formula & space group & case & theory & remark & result \\
\hline
KSrP & P4/nmm & - & HSE06+BSE & - & median ħω of optical transitions 3.264 eV \\
In$_{8}$La$_{2}$SrBa$_{5}$ & I4/mmm, #139 & - & DFT-PBEsol & - & average DOS within approximately ±0.4 eV of the Fermi level 0.732 states/eV per atom \\
BiAu$_{3}$Te$_{4}$ & I4/mmm, #139 & lattice parameters set to In$_{3}$BiTe$_{4}$ values & DFT-r2SCAN & doubtful & average DOS within approximately ±0.2 eV of the Fermi level 0.666 states/eV per atom \\
NiCo$_{6}$Ru & P4/mmm, #123 & - & AM05 & - & average DOS within approximately ±0.2 eV of the Fermi level 1.560 states/eV per atom; spin polarization around the Fermi energy -24.52 %; maximum atom-resolved spin moment 1.655 μB \\
InAu$_{2}$PdCo & P3m1, #156 & ε_[0001] = +1%, uniaxial & PET-OMat-S (machine-learned potential) & - & energy relative to the unstrained structure 0.780 meV/atom; uniaxial normal stress (compression negative) 1.255 GPa \\
Co$_{3}$Mn & P4/mmm, #123 & - & MACE-MPA-0 (machine-learned potential) & without LO-TO splitting & top zone-centre optical mode 226 1/cm \\
Al$_{3}$Zn$_{2}$NiY$_{3}$ & P-62m, #189 & ε_[0001] = +1%, uniaxial & DFT-r2SCAN & - & a 6.960 Å; cell parameter along the c axis 4.184 Å; crystallographic density D$_{x}$ 5.081 g/cm3; mean nearest-neighbor separation 2.717 Å; minimum first-shell coordination distance d$_{min}$ of Zn 2.762 Å; maximum distance from Zn to its first-shell neighbors 2.977 Å \\
Ti2MoSe2Te4 & P3m1 & - & OFR2 & doubtful: it includes the strain energy of another functional's geometry & formation energy from the elements -0.61 eV per atom \\